First-principles data

At the r²SCAN level, AgPSe (Pnma) (+0.8% isotropic strain within the (001) plane) shows an atomic volume of 22.9 Å3/atom.
At the PET-MAD-S 1.6+D3(BJ) (machine-learned potential) level, ordered In₀.₆₂₅Ga₀.₃₇₅Se₀.₈₇₅S₀.₁₂₅ (P3m1) shows an atomic volume of 27.1 Å3/atom.
According to HSE12, CaLaPt₂Si₄ (Amm2) has an atomic volume of 19.0 Å3/atom.
According to PET-OMat-S (machine-learned potential), YHfFe₂CGe₂ (Cm) has an atomic volume of 15.1 Å3/atom.